Simulation summary

Q: What does DFT-r2SCAN give for an O atom (bonded to 2 In and 2 Ga; 2.71 Å from the defect) at an O vacancy holding one H (charge +1; as H on metal; the missing O was bonded to 3 In and 1 Ga; nearest metals Ga at 1.9 Å, In at 2.2 Å, In at 2.3 Å, In at 2.7 Å and Zn at 3.0 Å) in amorphous 3:1:2 indium-gallium-zinc oxide (remark: not checked against measurements; a learned potential made the glass; without the cell's charged background, about 0.2 eV higher per unit of positive charge; with the core hole its sign may differ)?
A: The initial-state O 1s binding-energy shift (relative to its element's mean in the defect-free film) is 0.05 eV and the initial-state O 1s binding-energy shift (relative to the same atom without the defect) is -0.05 eV.

Task: estimate the DFT-r2SCAN result for an O atom (of a hydroxyl; neighbours Zn at 1.94 Å (which has 4 O), In at 2.14 Å (5 O); H at 0.976 Å; 0.98 Å from the defect) at interstitial H (charge -1; as a hydroxyl; nearest metals Zn at 2.3 Å, In at 2.5 Å, Ga at 2.8 Å, In at 3.0 Å and Zn at 3.2 Å) in amorphous In-Ga-Zn oxide (In:Ga:Zn = 5:1:6) (remark: not checked against measurements; a learned potential made the glass; it may ionize in a larger cell; metals trap two of the electrons, and in HSE06 such forms are almost never as stable as charge +1; includes a lasting rearrangement of the glass; without the cell's charged background, about 0.2 eV higher per unit of positive charge; with the core hole its sign may differ).
Answer: initial-state O 1s binding-energy shift (relative to its element's mean in the defect-free film) 0.46 eV and initial-state O 1s binding-energy shift (relative to the same atom without the defect) 0.41 eV

Task: estimate the DFT-r2SCAN result for an O atom (bonded to 1 In and 3 Zn; 3.44 Å from the defect) at interstitial H (charge -1; as a hydroxyl; nearest metals Zn at 2.3 Å, Zn at 2.5 Å, Zn at 2.7 Å, In at 2.7 Å and In at 2.7 Å) in In-Zn-O in the amorphous phase (In:Zn at. ratio 1:3) (remark: not checked against measurements; a learned potential made the glass; it may ionize in a larger cell; metals trap two of the electrons, and in HSE06 such forms are almost never as stable as charge +1; without the cell's charged background, about 0.2 eV higher per unit of positive charge; with the core hole its sign may differ).
Answer: initial-state O 1s binding-energy shift (relative to its element's mean in the defect-free film) -0.40 eV and initial-state O 1s binding-energy shift (relative to the same atom without the defect) -0.14 eV

Task: estimate the DFT-r2SCAN result for an O atom (bonded to 3 In; 3.58 Å from the defect) at an O vacancy (charge 0; the missing O was bonded to 4 In; nearest metals In at 1.7 Å, In at 2.4 Å, In at 2.5 Å, In at 2.8 Å and Zn at 3.7 Å) in In-Zn-O in the amorphous phase (In:Zn at. ratio 2:1) (remark: not checked against measurements; a learned potential made the glass; includes a lasting rearrangement of the glass; with the core hole its sign may differ).
Answer: initial-state O 1s binding-energy shift (relative to its element's mean in the defect-free film) 0.20 eV and initial-state O 1s binding-energy shift (relative to the same atom without the defect) 0.46 eV

Task: estimate the DFT-r2SCAN result for an O atom (bonded to 2 Ga and 1 Zn; 3.60 Å from the defect) at an O vacancy holding one H (charge -1; as H on metal; the missing O was bonded to 1 In, 1 Ga and 1 Zn; nearest metals Ga at 1.8 Å, Zn at 2.1 Å, In at 2.6 Å, Zn at 3.0 Å and Ga at 3.2 Å) in amorphous 1:2:1 indium-gallium-zinc oxide (remark: not checked against measurements; a learned potential made the glass; it may ionize in a larger cell; metals trap two of the electrons, and in HSE06 such forms are almost never as stable as charge +1; without the cell's charged background, about 0.2 eV higher per unit of positive charge; with the core hole its sign may differ).
Answer: initial-state O 1s binding-energy shift (relative to its element's mean in the defect-free film) 0.16 eV and initial-state O 1s binding-energy shift (relative to the same atom without the defect) 0.01 eV

Q: What does DFT-r2SCAN give for an O atom (bonded to 2 In and 1 Ga; 2.82 Å from the defect) at two interstitial H from a split H2 (charge 0; as one H on metal and a hydroxyl; the metals nearest to either H are In at 1.8 Å, Ga at 2.3 Å, In at 2.7 Å, In at 2.7 Å and In at 2.8 Å) in In-Ga-O in the amorphous phase (In:Ga at. ratio 1:1) (remark: not checked against measurements; a learned potential made the glass; with the core hole its sign may differ)?
A: The initial-state O 1s binding-energy shift (relative to its element's mean in the defect-free film) is -0.63 eV and the initial-state O 1s binding-energy shift (relative to the same atom without the defect) is -0.40 eV.

Task: estimate the DFT-r2SCAN result for an O atom (bonded to 3 In; 3.47 Å from the defect) at interstitial H (charge +1; as a hydroxyl; nearest metals Zn at 2.5 Å, Zn at 2.6 Å, In at 2.8 Å, In at 2.8 Å and In at 3.2 Å) in amorphous 2:1:2 indium-gallium-zinc oxide (remark: not checked against measurements; a learned potential made the glass; includes a lasting rearrangement of the glass; without the cell's charged background, about 0.2 eV higher per unit of positive charge; with the core hole its sign may differ).
Answer: initial-state O 1s binding-energy shift (relative to its element's mean in the defect-free film) -0.04 eV and initial-state O 1s binding-energy shift (relative to the same atom without the defect) 0.17 eV

Task: estimate the DFT-r2SCAN result for an O atom (bonded to 4 Zn; 3.06 Å from the defect) at interstitial H (charge -1; as H on metal; nearest metals Zn at 1.6 Å, Ga at 2.6 Å, Zn at 2.7 Å, Zn at 3.0 Å and Ga at 3.0 Å) in Ga-Zn-O in the amorphous phase (Ga:Zn at. ratio 1:5) (remark: not checked against measurements; a learned potential made the glass; usually not the lowest form at this charge; includes a lasting rearrangement of the glass; without the cell's charged background, about 0.2 eV higher per unit of positive charge; with the core hole its sign may differ).
Answer: initial-state O 1s binding-energy shift (relative to its element's mean in the defect-free film) 0.34 eV and initial-state O 1s binding-energy shift (relative to the same atom without the defect) 0.05 eV